Relaxed structures from a DFT study of Sb at the coincidence interface of Cu(111) with Al-terminated α-Al2O3(0001)

They can include metastable forms and reference structures, such as a clean host or a free molecule. Learned potentials proposed many of the starting structures, and made any amorphous part.

A periodic cell (Al32Cu94O48Sb), relaxed in r2SCAN with the first 29 atoms held:
175
Lattice="8.8491 2.1896 0 -6.3208 6.5688 0 0 0 25.072" pbc="T T T"
O 0.329 1.472 20.946
O -5.209 5.547 20.946
O 1.09 8.306 20.946
O -2.054 2.278 20.986
O 4.766 2.576 20.965
O 2.378 3.343 20.965
O -0.176 3.919 20.971
O -2.837 4.761 20.971
O 4.236 5.027 20.965
O 1.584 5.838 20.986
O -0.777 6.645 20.971
O -3.319 7.209 20.986
Al 1.89 1.812 21.514
Al 6.335 2.918 21.514
Al -1.263 5.108 21.515
Al 3.155 6.215 21.514
Cu -2.489 2.88 23.58
Cu 0.013 2.957 23.582
Cu -3.765 5.079 23.582
Cu 1.279 5.161 23.58
Cu -2.58 7.284 23.58
Cu -0.038 7.289 23.582
Cu 2.517 2.939 23.73
Cu 5.046 2.898 23.73
Cu 3.817 5.109 23.73
Cu 1.235 0.764 23.788
Cu 7.571 2.875 23.788
Cu 2.574 7.307 23.788
Cu -1.263 5.108 23.91
Cu -1.265 2.22 0.633
Cu 3.765 2.186 0.648
Cu 2.519 4.4 0.649
Cu -3.79 6.546 0.635
Cu 1.222 6.572 0.639
Cu 1.233 2.214 0.673
Cu 6.301 2.169 0.679
Cu 8.837 2.194 0.719
Cu -2.573 4.345 0.672
Cu 0.036 4.377 0.678
Cu 5.058 4.372 0.651
Cu -1.296 6.617 0.673
Cu 3.802 6.577 0.68
Cu -0.028 1.478 2.72
Cu 2.495 1.46 2.689
Cu 5.023 1.473 2.725
Cu -1.287 3.662 2.7
Cu 1.252 3.661 2.725
Cu 3.767 3.654 2.697
Cu 6.305 3.654 2.697
Cu -5.081 5.843 2.725
Cu -2.557 5.839 2.7
Cu -0.034 5.848 2.706
Cu 5.023 5.832 2.72
Cu 2.497 5.851 2.702
Cu 1.235 8.033 2.728
Cu 1.222 0.74 4.766
Cu -2.564 2.928 4.754
Cu -0.046 2.94 4.76
Cu 2.493 2.931 4.758
Cu 5.025 2.934 4.759
Cu 7.55 2.936 4.775
Cu -3.836 5.111 4.757
Cu -1.31 5.123 4.762
Cu 1.22 5.13 4.77
Cu 3.752 5.111 4.765
Cu -2.576 7.306 4.753
Cu -0.034 7.307 4.771
Cu 2.484 7.303 4.784
Cu -1.326 2.211 6.832
Cu 1.183 2.223 6.786
Cu 3.758 2.221 6.786
Cu 6.28 2.208 6.821
Cu 8.783 2.193 6.83
Cu -2.587 4.389 6.808
Cu -0.065 4.403 6.815
Cu 2.476 4.418 6.818
Cu 5.018 4.389 6.821
Cu -3.847 6.546 6.797
Cu -1.304 6.583 6.809
Cu 3.739 6.57 6.825
Cu 1.211 6.581 6.869
Cu -0.149 1.468 8.903
Cu 5.035 1.495 8.856
Cu -1.357 3.681 8.881
Cu 3.757 3.741 8.883
Cu 6.259 3.668 8.931
Cu 1.194 3.771 8.863
Cu -5.185 5.795 8.909
Cu -2.532 5.814 8.885
Cu -0.072 5.841 8.911
Cu 5.004 5.84 8.871
Cu 1.193 8.056 8.921
Sb 2.432 1.473 9.042
Cu 2.466 5.882 8.958
Cu -0.035 3.048 10.81
Cu -3.846 5.061 10.831
Cu -0.147 7.345 10.854
Cu 4.985 2.929 10.96
Cu 3.762 5.155 10.991
Cu -2.578 2.929 11.086
Cu 7.52 2.935 11.063
Cu 2.403 3.065 11.115
Cu -1.353 5.152 11.072
Cu 1.194 5.188 11.077
Cu 2.449 7.36 11.089
Cu -2.576 7.338 11.222
Cu 1.108 0.747 11.306
Cu -0.791 2.394 12.841
Cu 3.83 3.663 12.892
Cu -3.785 6.022 12.891
Cu 0.802 6.831 12.865
Al -3.157 3.294 13.649
Al 1.274 4.344 13.643
Al -6.302 6.56 13.66
Al -1.872 7.663 13.669
O 0.771 2.839 14.319
O -4.22 4.479 14.316
O -0.308 7.983 14.32
O -1.054 1.151 14.381
O 3.383 2.267 14.374
O -1.605 3.606 14.351
O 5.212 3.97 14.358
O 2.818 4.699 14.358
O 0.222 5.533 14.357
O -2.368 6.16 14.379
O -4.773 6.896 14.409
O 2.062 7.247 14.376
Al 1.902 1.834 15.31
Al 6.322 2.902 15.303
Al -1.251 5.098 15.301
Al 3.184 6.195 15.3
Al -0.627 2.547 15.632
Al 3.8 3.644 15.646
Al 0.645 6.922 15.637
Al -3.78 5.839 15.652
O -0.274 4.08 16.55
O 4.156 5.179 16.548
O 2.886 0.805 16.566
O 0.527 1.487 16.557
O 7.307 1.889 16.553
O 4.953 2.571 16.551
O 2.295 3.186 16.555
O 6.719 4.273 16.552
O -2.63 4.761 16.553
O 1.798 5.856 16.554
O -0.861 6.464 16.552
O 3.566 7.556 16.556
Al -3.151 3.278 17.469
Al 1.269 4.377 17.469
Al -6.314 6.565 17.46
Al -1.888 7.657 17.471
Al 1.902 1.823 17.915
Al 6.326 2.916 17.911
Al -1.259 5.105 17.912
Al 3.166 6.2 17.911
O -0.972 1.036 18.761
O 3.455 2.129 18.773
O 0.857 3.016 18.765
O -1.772 3.608 18.771
O 5.283 4.109 18.77
O -4.128 4.318 18.763
O 2.653 4.703 18.771
O 0.293 5.411 18.77
O -2.299 6.298 18.772
O -4.929 6.892 18.763
O 2.121 7.39 18.762
O -0.507 7.985 18.764
Al -0.633 2.553 19.803
Al 3.795 3.648 19.813
Al -3.788 5.839 19.803
Al 0.636 6.929 19.803
Al 4.433 1.099 20.042
Al 1.267 4.369 20.041
Al 5.682 5.476 20.041
Al -6.319 6.567 20.026

A periodic cell (Al32Cu94O48Sb), relaxed in r2SCAN with the first 29 atoms held:
175
Lattice="8.8491 2.1896 0 -6.3208 6.5688 0 0 0 25.072" pbc="T T T"
O 0.329 1.472 20.946
O -5.209 5.547 20.946
O 1.09 8.306 20.946
O -2.054 2.278 20.986
O 4.766 2.576 20.965
O 2.378 3.343 20.965
O -0.176 3.919 20.971
O -2.837 4.761 20.971
O 4.236 5.027 20.965
O 1.584 5.838 20.986
O -0.777 6.645 20.971
O -3.319 7.209 20.986
Al 1.89 1.812 21.514
Al 6.335 2.918 21.514
Al -1.263 5.108 21.515
Al 3.155 6.215 21.514
Cu -2.489 2.88 23.58
Cu 0.013 2.957 23.582
Cu -3.765 5.079 23.582
Cu 1.279 5.161 23.58
Cu -2.58 7.284 23.58
Cu -0.038 7.289 23.582
Cu 2.517 2.939 23.73
Cu 5.046 2.898 23.73
Cu 3.817 5.109 23.73
Cu 1.235 0.764 23.788
Cu 7.571 2.875 23.788
Cu 2.574 7.307 23.788
Cu -1.263 5.108 23.91
Cu -1.247 2.211 0.636
Cu 3.777 2.179 0.649
Cu 2.532 4.392 0.65
Cu 5.072 4.365 0.649
Cu -3.777 6.539 0.635
Cu 1.235 6.564 0.635
Cu 1.248 2.204 0.678
Cu 6.316 2.16 0.677
Cu -2.557 4.335 0.673
Cu 0.05 4.369 0.674
Cu -1.283 6.61 0.675
Cu 3.818 6.572 0.678
Cu 2.53 8.754 0.722
Cu 2.521 1.442 2.694
Cu -0.001 1.456 2.728
Cu 5.047 1.461 2.721
Cu -1.259 3.644 2.7
Cu 1.276 3.642 2.72
Cu 3.792 3.64 2.697
Cu 6.33 3.638 2.695
Cu -5.052 5.827 2.728
Cu -2.529 5.822 2.7
Cu -0.007 5.833 2.7
Cu 2.524 5.839 2.694
Cu 5.051 5.817 2.721
Cu 1.258 8.016 2.726
Cu 1.263 0.714 4.776
Cu -2.522 2.904 4.754
Cu -0.002 2.909 4.764
Cu 2.527 2.907 4.756
Cu 5.053 2.91 4.758
Cu 7.584 2.91 4.777
Cu -3.794 5.095 4.764
Cu -1.267 5.097 4.753
Cu 1.259 5.107 4.753
Cu 3.787 5.096 4.756
Cu -2.54 7.28 4.753
Cu -0.006 7.286 4.764
Cu 2.522 7.287 4.776
Cu -1.263 2.176 6.839
Cu 1.261 2.171 6.814
Cu 3.775 2.168 6.798
Cu 6.315 2.179 6.814
Cu -2.531 4.367 6.799
Cu -0.011 4.364 6.799
Cu 2.525 4.375 6.799
Cu 5.061 4.356 6.8
Cu -3.8 6.545 6.839
Cu -1.271 6.548 6.798
Cu 1.25 6.559 6.836
Cu 3.782 6.552 6.812
Cu 2.522 8.742 6.839
Cu 5.027 1.426 8.813
Cu 3.786 3.628 8.828
Cu 1.26 3.656 8.815
Cu 5.071 5.807 8.812
Cu 0.012 1.428 8.894
Cu 2.512 1.412 8.898
Cu 6.342 3.638 8.902
Cu -1.304 3.653 8.872
Cu -5.081 5.807 8.896
Cu -2.501 5.834 8.875
Cu -0.014 5.779 8.871
Cu 2.498 5.842 8.89
Cu 1.254 8.032 8.897
Cu 5.132 2.788 10.815
Cu 2.396 2.876 10.817
Cu -0.005 2.964 10.786
Cu -3.742 5.05 10.797
Cu 3.823 5.211 10.801
Cu -0.07 7.235 10.791
Cu 1.225 0.683 11.065
Cu -2.541 2.882 11.083
Cu 7.615 2.882 11.072
Cu -1.275 5.079 11.073
Cu 1.265 5.092 11.083
Cu -2.545 7.28 11.076
Cu 2.514 7.318 11.057
Sb 3.798 3.647 12.712
Cu -0.83 2.409 12.826
Cu -3.812 6.069 12.828
Cu 0.854 6.83 12.825
Al -3.108 3.385 13.621
Al 1.153 4.369 13.623
Al -6.319 6.567 13.616
Al -1.83 7.567 13.619
O 3.42 2.259 14.337
O 0.772 2.844 14.323
O 5.184 4.018 14.34
O -4.239 4.476 14.324
O 2.78 4.665 14.339
O -0.321 8.001 14.323
O -1.062 1.159 14.375
O -1.59 3.62 14.392
O 0.19 5.567 14.393
O -2.387 6.135 14.392
O -4.781 6.907 14.373
O 2.057 7.254 14.373
Al 1.889 1.828 15.299
Al 6.322 2.906 15.3
Al -1.263 5.107 15.346
Al 3.171 6.208 15.3
Al -0.63 2.55 15.635
Al -3.794 5.838 15.636
Al 0.635 6.934 15.635
Al 3.794 3.648 15.713
O 2.885 0.815 16.541
O 4.949 2.571 16.545
O 2.284 3.186 16.544
O 6.702 4.277 16.541
O 4.149 5.187 16.545
O 1.795 5.852 16.541
O 0.523 1.487 16.553
O 7.301 1.896 16.553
O -0.281 4.08 16.569
O -2.644 4.771 16.569
O -0.863 6.472 16.569
O 3.558 7.561 16.553
Al -3.153 3.285 17.478
Al 1.261 4.382 17.478
Al -6.319 6.567 17.462
Al -1.896 7.656 17.478
Al 1.894 1.821 17.918
Al 6.326 2.916 17.918
Al -1.263 5.108 17.932
Al 3.161 6.207 17.918
O -0.972 1.041 18.758
O 3.451 2.132 18.763
O 0.855 3.018 18.764
O -1.776 3.607 18.774
O 5.278 4.11 18.764
O -4.132 4.319 18.764
O 2.652 4.703 18.763
O 0.293 5.415 18.774
O -2.307 6.302 18.774
O -4.931 6.889 18.758
O 2.114 7.394 18.758
O -0.512 7.988 18.764
Al -0.633 2.553 19.811
Al 3.794 3.648 19.819
Al -3.79 5.84 19.811
Al 0.635 6.931 19.812
Al 4.432 1.1 20.048
Al 1.267 4.37 20.048
Al 5.681 5.476 20.049
Al -6.32 6.568 20.03

A slab (Al32Cu95O48Sb), relaxed in r2SCAN with the first 29 atoms held:
176
Lattice="8.8491 2.1896 0 -6.3208 6.5688 0 0 0 36.88" pbc="T T F"
O 0.33 1.472 13.375
O -2.054 2.278 13.415
O 4.767 2.576 13.393
O 2.378 3.343 13.393
O -0.175 3.919 13.4
O -2.837 4.761 13.4
O 4.237 5.027 13.393
O -5.208 5.547 13.375
O 1.584 5.838 13.415
O -0.777 6.645 13.4
O -3.318 7.209 13.415
O 1.09 8.306 13.375
Al 1.89 1.812 13.943
Al 6.336 2.918 13.943
Al -1.263 5.108 13.944
Al 3.155 6.215 13.943
Cu -2.489 2.88 16.008
Cu 0.013 2.957 16.011
Cu -3.764 5.079 16.011
Cu 1.28 5.161 16.008
Cu -2.579 7.284 16.008
Cu -0.038 7.289 16.011
Cu 1.235 0.764 16.216
Cu 2.517 2.939 16.158
Cu 5.047 2.898 16.158
Cu 7.571 2.875 16.216
Cu 3.818 5.109 16.158
Cu 2.575 7.307 16.216
Cu -1.263 5.108 16.338
Al -3.159 3.284 6.5
Al 1.266 4.379 6.5
Al -6.319 6.568 6.5
Al -1.895 7.663 6.5
O -1.109 1.205 6.766
O 3.316 2.3 6.766
O 0.777 2.816 6.766
O -1.56 3.643 6.767
O 5.201 3.91 6.766
O -4.268 4.489 6.766
O 2.864 4.737 6.766
O 0.155 5.583 6.767
O -2.383 6.099 6.767
O -4.72 6.927 6.766
O 2.041 7.194 6.766
O -0.297 8.021 6.766
Al 1.898 1.824 7.717
Al 6.322 2.919 7.717
Al -1.263 5.108 7.72
Al 3.162 6.203 7.717
Al -0.631 2.554 7.954
Al 3.794 3.649 7.954
Al -3.791 5.838 7.954
Al 0.633 6.933 7.954
O 2.886 0.793 8.974
O 0.511 1.485 8.972
O 7.309 1.888 8.972
O 4.935 2.58 8.975
O 2.298 3.195 8.975
O -0.276 4.077 8.976
O 6.721 4.29 8.974
O -2.649 4.77 8.976
O 4.149 5.171 8.975
O 1.775 5.863 8.974
O -0.863 6.478 8.976
O 3.561 7.573 8.972
Al -3.159 3.284 9.879
Al 1.265 4.378 9.878
Al -6.319 6.568 9.872
Al -1.894 7.663 9.879
Al 1.899 1.825 10.303
Al 6.32 2.919 10.303
Al -1.263 5.108 10.305
Al 3.162 6.201 10.303
O -0.982 1.035 11.194
O 3.445 2.126 11.203
O 0.86 3.013 11.196
O -1.775 3.619 11.204
O 5.287 4.108 11.203
O -4.139 4.317 11.195
O 2.65 4.712 11.203
O 0.284 5.409 11.204
O -2.297 6.297 11.204
O -4.931 6.902 11.194
O 2.124 7.388 11.194
O -0.51 7.995 11.196
Al -0.633 2.554 12.204
Al 3.794 3.649 12.213
Al -3.79 5.84 12.204
Al 0.634 6.931 12.204
Al -6.319 6.568 12.437
Al 4.433 1.099 12.451
Al 1.266 4.37 12.451
Al 5.682 5.477 12.451
Cu -1.25 2.213 18.143
Cu -3.774 6.54 18.143
Cu 1.236 6.563 18.143
Cu 1.249 2.203 18.182
Cu 3.778 2.179 18.156
Cu 6.316 2.163 18.183
Cu -2.556 4.337 18.186
Cu 0.048 4.37 18.186
Cu 2.531 4.393 18.157
Cu 5.071 4.365 18.158
Cu -1.281 6.608 18.188
Cu 3.816 6.572 18.182
Cu 2.529 8.756 18.237
Cu 2.524 1.441 20.212
Cu -0.001 1.462 20.247
Cu 5.048 1.464 20.241
Cu -1.258 3.649 20.227
Cu 1.278 3.639 20.242
Cu 3.791 3.64 20.212
Cu 6.33 3.642 20.212
Cu -5.048 5.824 20.245
Cu -2.526 5.82 20.227
Cu -0.011 5.831 20.228
Cu 2.521 5.838 20.213
Cu 5.047 5.819 20.24
Cu 1.253 8.013 20.244
Cu 1.264 0.719 22.295
Cu -2.529 2.915 22.283
Cu -0.002 2.92 22.303
Cu 2.533 2.902 22.287
Cu 5.052 2.919 22.288
Cu 7.578 2.914 22.295
Cu -3.789 5.091 22.305
Cu -1.269 5.098 22.321
Cu 1.252 5.1 22.284
Cu 3.779 5.093 22.285
Cu -2.529 7.28 22.285
Cu -0.016 7.285 22.302
Cu 2.52 7.285 22.294
Cu 3.793 2.164 24.344
Cu 6.306 2.18 24.348
Cu 2.507 4.362 24.34
Cu 5.051 4.38 24.342
Cu 3.783 6.548 24.344
Cu 2.519 8.746 24.343
Cu -1.272 2.189 24.354
Cu 1.262 2.179 24.35
Cu -2.534 4.367 24.396
Cu -0.007 4.372 24.395
Cu -3.792 6.551 24.36
Cu -1.277 6.551 24.397
Cu 1.246 6.553 24.356
Cu -0.007 1.448 26.394
Cu 2.527 1.439 26.416
Cu 5.047 1.431 26.435
Cu 1.252 3.632 26.432
Cu 3.779 3.627 26.356
Cu 6.312 3.639 26.401
Cu -5.067 5.809 26.386
Cu 2.511 5.81 26.398
Cu 5.045 5.826 26.433
Cu 1.243 8.014 26.397
Cu -1.273 3.627 26.465
Cu -2.55 5.832 26.487
Cu 0.002 5.828 26.48
Cu 1.245 0.68 28.412
Cu 2.497 2.916 28.432
Cu 5.036 2.895 28.396
Cu 7.587 2.928 28.44
Cu 3.808 5.061 28.419
Cu 2.502 7.263 28.405
Cu -2.537 2.889 28.52
Cu 0 2.911 28.505
Cu -3.808 5.069 28.525
Cu -1.278 5.089 28.506
Cu -0.028 7.284 28.537
Cu 1.266 5.094 28.557
Cu -2.554 7.298 28.596
Cu 3.802 3.531 30.346
Cu 2.085 1.621 30.404
Cu 6.257 2.515 30.381
Cu 2.916 5.999 30.391
Sb 2.553 8.63 30.7

A slab (Al32Cu94O48Sb), relaxed in r2SCAN with the first 29 atoms held:
175
Lattice="8.8491 2.1896 0 -6.3208 6.5688 0 0 0 36.88" pbc="T T F"
O 0.33 1.472 13.375
O -2.054 2.278 13.415
O 4.767 2.576 13.393
O 2.378 3.343 13.393
O -0.175 3.919 13.4
O -2.837 4.761 13.4
O 4.237 5.027 13.393
O -5.208 5.547 13.375
O 1.584 5.838 13.415
O -0.777 6.645 13.4
O -3.318 7.209 13.415
O 1.09 8.306 13.375
Al 1.89 1.812 13.943
Al 6.336 2.918 13.943
Al -1.263 5.108 13.944
Al 3.155 6.215 13.943
Cu -2.489 2.88 16.008
Cu 0.013 2.957 16.011
Cu -3.764 5.079 16.011
Cu 1.28 5.161 16.008
Cu -2.579 7.284 16.008
Cu -0.038 7.289 16.011
Cu 1.235 0.764 16.216
Cu 2.517 2.939 16.158
Cu 5.047 2.898 16.158
Cu 7.571 2.875 16.216
Cu 3.818 5.109 16.158
Cu 2.575 7.307 16.216
Cu -1.263 5.108 16.338
Al -3.159 3.283 6.499
Al 1.266 4.379 6.499
Al -6.319 6.568 6.5
Al -1.895 7.663 6.499
O -1.109 1.205 6.765
O 3.316 2.3 6.765
O 0.777 2.816 6.766
O -1.56 3.643 6.767
O 5.201 3.909 6.765
O -4.268 4.489 6.766
O 2.864 4.737 6.765
O 0.155 5.583 6.767
O -2.383 6.099 6.766
O -4.72 6.927 6.765
O 2.041 7.193 6.765
O -0.297 8.021 6.766
Al 1.898 1.824 7.717
Al 6.322 2.919 7.717
Al -1.263 5.108 7.719
Al 3.162 6.203 7.717
Al -0.631 2.554 7.953
Al 3.794 3.649 7.953
Al -3.791 5.838 7.953
Al 0.633 6.933 7.953
O 2.886 0.793 8.973
O 0.511 1.485 8.971
O 7.309 1.888 8.971
O 4.935 2.58 8.974
O 2.298 3.195 8.974
O -0.277 4.077 8.975
O 6.721 4.29 8.973
O -2.649 4.77 8.975
O 4.149 5.171 8.974
O 1.775 5.863 8.973
O -0.863 6.478 8.975
O 3.561 7.573 8.971
Al -3.159 3.284 9.878
Al 1.265 4.378 9.878
Al -6.319 6.568 9.872
Al -1.894 7.663 9.878
Al 1.899 1.825 10.302
Al 6.321 2.919 10.302
Al -1.263 5.108 10.305
Al 3.162 6.201 10.302
O -0.982 1.035 11.193
O 3.445 2.126 11.203
O 0.86 3.013 11.195
O -1.775 3.619 11.204
O 5.287 4.108 11.203
O -4.139 4.317 11.195
O 2.65 4.712 11.203
O 0.284 5.409 11.204
O -2.297 6.297 11.204
O -4.931 6.902 11.193
O 2.124 7.388 11.193
O -0.51 7.995 11.195
Al -0.633 2.554 12.204
Al 3.794 3.649 12.213
Al -3.79 5.84 12.204
Al 0.634 6.931 12.204
Al -6.319 6.568 12.437
Al 4.433 1.099 12.451
Al 1.266 4.37 12.451
Al 5.683 5.476 12.451
Cu -1.249 2.212 18.145
Cu -3.774 6.538 18.143
Cu 1.236 6.562 18.145
Cu 1.25 2.203 18.186
Cu 3.777 2.177 18.159
Cu 6.315 2.162 18.186
Cu -2.558 4.338 18.183
Cu 0.048 4.365 18.183
Cu 2.532 4.394 18.16
Cu 5.073 4.362 18.16
Cu -1.278 6.608 18.185
Cu 3.817 6.569 18.186
Cu 2.53 8.754 18.23
Cu 2.522 1.438 20.218
Cu -0.002 1.454 20.244
Cu 5.048 1.457 20.245
Cu -1.263 3.644 20.223
Cu 1.275 3.639 20.244
Cu 3.792 3.637 20.216
Cu 6.331 3.637 20.219
Cu -5.051 5.825 20.243
Cu -2.525 5.822 20.223
Cu -0.007 5.826 20.224
Cu 2.523 5.836 20.219
Cu 5.051 5.816 20.244
Cu 1.259 8.012 20.242
Cu 1.26 0.714 22.303
Cu -2.528 2.904 22.295
Cu -0.006 2.911 22.292
Cu 2.531 2.901 22.292
Cu 5.053 2.912 22.292
Cu 7.582 2.905 22.303
Cu -3.79 5.093 22.292
Cu -1.268 5.094 22.304
Cu 1.258 5.099 22.295
Cu 3.782 5.091 22.291
Cu -2.535 7.279 22.295
Cu -0.008 7.279 22.292
Cu 2.524 7.285 22.303
Cu -1.267 2.173 24.366
Cu 1.256 2.177 24.352
Cu 3.789 2.171 24.357
Cu 6.309 2.168 24.351
Cu -2.537 4.359 24.367
Cu -0.006 4.362 24.367
Cu 2.519 4.358 24.359
Cu 5.047 4.365 24.358
Cu -3.801 6.545 24.366
Cu 3.79 6.549 24.352
Cu -1.274 6.551 24.367
Cu 1.253 6.555 24.366
Cu 2.521 8.74 24.371
Cu -0.001 1.434 26.427
Cu 2.519 1.439 26.406
Cu 5.054 1.434 26.433
Cu -1.267 3.622 26.425
Cu 1.252 3.618 26.435
Cu 3.783 3.623 26.421
Cu 6.307 3.621 26.407
Cu -5.071 5.807 26.426
Cu -2.543 5.808 26.424
Cu -0.011 5.82 26.425
Cu 2.522 5.811 26.407
Cu 5.043 5.819 26.435
Cu 1.252 8.011 26.426
Cu 1.24 0.684 28.48
Cu -2.518 2.921 28.457
Cu -0.028 2.874 28.521
Cu 2.497 2.909 28.476
Cu 5.041 2.86 28.474
Cu 7.597 2.887 28.48
Cu -3.807 5.105 28.522
Cu -1.274 5.079 28.47
Cu 1.218 5.081 28.458
Cu 3.812 5.089 28.476
Cu -2.521 7.235 28.455
Cu 0.015 7.262 28.521
Cu 2.512 7.289 28.48
Cu 2.571 1.432 30.351
Cu 6.278 3.661 30.352
Cu 2.5 5.763 30.352
Sb 3.781 3.618 30.86

A slab (Al32Cu94O48Sb), relaxed in r2SCAN with the first 29 atoms held:
175
Lattice="8.8491 2.1896 0 -6.3208 6.5688 0 0 0 36.88" pbc="T T F"
O 0.33 1.472 13.375
O -2.054 2.278 13.415
O 4.767 2.576 13.393
O 2.378 3.343 13.393
O -0.175 3.919 13.4
O -2.837 4.761 13.4
O 4.237 5.027 13.393
O -5.208 5.547 13.375
O 1.584 5.838 13.415
O -0.777 6.645 13.4
O -3.318 7.209 13.415
O 1.09 8.306 13.375
Al 1.89 1.812 13.943
Al 6.336 2.918 13.943
Al -1.263 5.108 13.944
Al 3.155 6.215 13.943
Cu -2.489 2.88 16.008
Cu 0.013 2.957 16.011
Cu -3.764 5.079 16.011
Cu 1.28 5.161 16.008
Cu -2.579 7.284 16.008
Cu -0.038 7.289 16.011
Cu 1.235 0.764 16.216
Cu 2.517 2.939 16.158
Cu 5.047 2.898 16.158
Cu 7.571 2.875 16.216
Cu 3.818 5.109 16.158
Cu 2.575 7.307 16.216
Cu -1.263 5.108 16.338
Al -3.159 3.283 6.5
Al 1.266 4.379 6.5
Al -6.319 6.568 6.5
Al -1.895 7.663 6.5
O -1.109 1.205 6.766
O 3.316 2.299 6.766
O 0.777 2.815 6.766
O -1.56 3.643 6.767
O 5.201 3.909 6.766
O -4.268 4.489 6.766
O 2.864 4.737 6.766
O 0.155 5.583 6.767
O -2.383 6.099 6.767
O -4.721 6.927 6.766
O 2.041 7.194 6.766
O -0.297 8.021 6.766
Al 1.898 1.824 7.718
Al 6.322 2.919 7.718
Al -1.263 5.108 7.72
Al 3.162 6.203 7.718
Al -0.631 2.554 7.954
Al 3.794 3.649 7.954
Al -3.791 5.838 7.954
Al 0.633 6.933 7.954
O 2.886 0.793 8.974
O 0.511 1.485 8.972
O 7.309 1.888 8.972
O 4.935 2.58 8.975
O 2.298 3.195 8.975
O -0.276 4.077 8.976
O 6.721 4.29 8.974
O -2.649 4.77 8.976
O 4.149 5.171 8.975
O 1.775 5.863 8.974
O -0.863 6.478 8.976
O 3.561 7.573 8.972
Al -3.159 3.284 9.879
Al 1.265 4.378 9.879
Al -6.319 6.568 9.873
Al -1.894 7.663 9.879
Al 1.899 1.825 10.303
Al 6.32 2.919 10.303
Al -1.263 5.108 10.305
Al 3.162 6.201 10.303
O -0.982 1.035 11.194
O 3.445 2.126 11.203
O 0.86 3.013 11.196
O -1.775 3.619 11.204
O 5.287 4.108 11.203
O -4.139 4.317 11.196
O 2.65 4.712 11.203
O 0.284 5.409 11.204
O -2.297 6.297 11.204
O -4.931 6.902 11.194
O 2.124 7.388 11.194
O -0.51 7.995 11.196
Al -0.633 2.554 12.204
Al 3.794 3.648 12.213
Al -3.79 5.84 12.204
Al 0.634 6.931 12.204
Al -6.319 6.568 12.437
Al 4.433 1.099 12.451
Al 1.266 4.37 12.451
Al 5.683 5.476 12.451
Cu -1.25 2.207 18.144
Cu -3.776 6.534 18.14
Cu 1.235 6.559 18.141
Cu 1.247 2.199 18.185
Cu 3.777 2.174 18.157
Cu 6.315 2.157 18.185
Cu -2.558 4.332 18.183
Cu 0.046 4.363 18.185
Cu 2.531 4.387 18.16
Cu 5.07 4.358 18.16
Cu -1.281 6.604 18.188
Cu 3.816 6.566 18.185
Cu 2.528 8.751 18.235
Cu -0.005 1.449 20.248
Cu 2.52 1.432 20.211
Cu 5.046 1.451 20.241
Cu -1.263 3.635 20.224
Cu 1.274 3.631 20.245
Cu 3.789 3.63 20.221
Cu 6.329 3.63 20.214
Cu -5.052 5.814 20.244
Cu -2.531 5.812 20.221
Cu -0.008 5.822 20.224
Cu 2.52 5.829 20.215
Cu 5.048 5.808 20.244
Cu 1.256 8.003 20.246
Cu 1.258 0.702 22.297
Cu -2.531 2.891 22.292
Cu -0.008 2.9 22.298
Cu 2.525 2.888 22.294
Cu 5.052 2.898 22.289
Cu 7.577 2.895 22.302
Cu -3.795 5.08 22.301
Cu -1.271 5.085 22.296
Cu 1.256 5.09 22.296
Cu 3.777 5.084 22.292
Cu -2.541 7.267 22.282
Cu -0.015 7.27 22.297
Cu 2.521 7.272 22.305
Cu 3.788 2.152 24.345
Cu 5.041 4.349 24.345
Cu -1.271 2.158 24.368
Cu 1.247 2.155 24.354
Cu 6.308 2.154 24.357
Cu -2.534 4.344 24.362
Cu 2.513 4.342 24.357
Cu -0.014 4.352 24.364
Cu -3.806 6.533 24.365
Cu -1.286 6.535 24.363
Cu 1.247 6.544 24.366
Cu 3.784 6.536 24.364
Cu 2.518 8.728 24.368
Cu -0.01 1.417 26.439
Cu 2.514 1.427 26.398
Cu 5.049 1.41 26.422
Cu -1.271 3.603 26.43
Cu 1.24 3.604 26.423
Cu 3.781 3.605 26.41
Cu 6.299 3.608 26.399
Cu -5.078 5.794 26.437
Cu -2.557 5.79 26.43
Cu -0.018 5.805 26.422
Cu 2.509 5.796 26.41
Cu 5.047 5.799 26.419
Cu 1.253 7.99 26.445
Cu 3.821 5.087 28.449
Cu 1.243 0.684 28.487
Cu 5.051 2.822 28.45
Cu -2.529 2.888 28.465
Cu -0.04 2.857 28.52
Cu 2.476 2.882 28.459
Cu 7.583 2.868 28.485
Cu 1.188 5.041 28.473
Cu -3.806 5.082 28.524
Cu -1.295 5.055 28.461
Cu -2.525 7.225 28.454
Cu -0.004 7.237 28.516
Cu 2.525 7.276 28.519
Cu 2.615 1.441 30.343
Cu 6.235 3.609 30.338
Cu 3.794 3.572 30.405
Sb 2.446 5.734 30.587
